r²SCAN gives a small hole polaron in monoclinic Cu2P7 in C2/m, no. 12 (remark: no self-trapped carrier was found) an EST of 0.00 eV. r²SCAN predicts that an electron trapped by its own lattice distortion in calcite-type ScBO3 in R-3c, no. 167 has an EST of 0.46 eV, a level depth from the CBM (E_CBM − E) of 1.49 eV, a structural distortion energy ΔE_dist of 1.03 eV and an activation energy for hopping of 0.23 eV. r²SCAN predicts that a self-trapped hole in MgZrN2 in R-3m (remark: no self-trapped carrier was found) has an EST of 0.00 eV. r²SCAN predicts that a small hole polaron in orthorhombic ZnSiAsP in I2_12_12_1, no. 24 (remark: no self-trapped carrier was found) has an EST of 0.00 eV.